First-principles data

crystal	space group	system	method	remark	result
(001)-oriented MgAu₆Zn₅ surface	Immm, no. 71	6.6 Å thick	SevenNet-l3i5 (machine-learned potential)	-	surface formation energy 0.67 J m-2
(010)-oriented CaLaAgTe₃ surface	P2₁/m, no. 11	8.7 Å thick	DFT-HSE06	-	calculated bandgap energy 1.77 eV
Na2Li2NpO5	Cm	(010) surface, 6.7 Å film	DFT-PBEsol	-	ionization energy 2.65 eV
Y₅Ag	P4/mmm, no. 123	-	MACE-MPA-0 (machine-learned potential)	-	VRH shear modulus G 21.80 GPa; Hill Young's modulus E_H 56.07 GPa; C11 77.20 GPa; C12 20.15 GPa; C13 35.29 GPa; C33 57.19 GPa
Nb₂AlC MAX phase	-	Mg substituting for Al (MgAl), 25% Mg doping	BEEF-vdW	-	density of electronic states g(E) within roughly 0.4 eV on either side of the Fermi level 0.445 states/eV per atom
MgCd₂HgTe₄	I4̄, no. 82	-	DFT-PBEsol	-	C33 50.53 GPa; C44 18.63 GPa; Voigt-Reuss-Hill Poisson ratio ν_VRH 0.351; longitudinal wave speed c_L in a polycrystal 3.145 km s⁻¹; v_t (polycrystal) 1.507 km s⁻¹; Debye temperature (elastic) 155.6 K
Ta₂Pt₉Al	P4/mmm, no. 123	-	DFT-r2SCAN	-	a 3.949 Å; lattice parameter c 11.84 Å
PdAl5	I4/mcm	Zn substituting for Pd, 1 in 8	DFT-PBEsol	doubtful	substitutional energy 2.52 eV
ScIr₆Si₄	P6̄m2, no. 187	neutral Ir-site vacancy (VIr) (11-fold site), supercell size: 33 atoms	DFT-r2SCAN	-	average outward movement of the atoms coordinating the defect site -0.051 Å; maximum host-atom displacement Δr_max 0.175 Å
Sr3ScCrO6	R-3c	N substituting for O, 1 in 24	DFT-r2SCAN	not the ground state	a 9.701 Å; lattice parameter c 10.91 Å; ⟨d⟩ from the doped site to its 2 NNs 1.999 Å; volume change per atom 0.247 %
CoAgCu₅	R3m, no. 160	-	DFT (LDA)	-	net spin moment 0.21 Bohr magnetons per atom
BaCaPt₂Ga₂	P3̄m1, no. 164	Hf substituting for Ca (HfCa), sublattice concentration 1/4	DFT-r2SCAN	-	density of electronic states g(E) within roughly 0.4 eV on either side of the Fermi level 0.578 states/eV per atom
Mn₂Cr₃AlSe₈	R3̄m, no. 166	-	HSE12	-	largest on-site spin moment 4.505 μ_B
(100)-oriented HfAu₅ surface	C2/m, no. 12	17.6 Å thick	BEEF-vdW	-	work function φ 5.13 eV
(101)-oriented Ga₆Sn surface	P4/nbm, no. 125	7.1 Å thick	DFT-PBEsol	-	density of electronic states g(E) within roughly 0.2 eV on either side of the Fermi level 0.353 states/eV per atom
(010)-oriented Cd₄HgS₄Te surface	Imm2, no. 44	8.5 Å thick	DFT-r2SCAN	-	surface formation energy 0.34 J m-2